Simulation summary

| Compound | Space group | Theory | Compression modulus [GPa] |
|---|---|---|---|
| V5Mn4Fe | P4/mmm | r2SCAN | 96 |
| orthorhombic titanium chromium boride (TiCrB<sub>4</sub>) | Immm | r2SCAN | 243 |
| hexagonal lanthanum manganese carbide (La<sub>12</sub>Mn<sub>5</sub>C<sub>15</sub>) | P-62m | r2SCAN | 97 |
| C6H8N10 | P21/c | r²SCAN+rVV10 | 18 |
| tetragonal cobalt aluminum silicide (Co<sub>6</sub>AlSi) | P4/mmm | r2SCAN | 208 |
| cubic ytterbium ruthenium antimonide (Yb<sub>4</sub>Ru<sub>7</sub>Sb<sub>6</sub>) | Im-3m | r2SCAN | 136 |
| tetragonal La-Ag-Ga compound La<sub>4</sub>AgGa<sub>3</sub> | P4/mmm | r2SCAN | 55 |
| HfZr2 | P-62m | r2SCAN | 100 |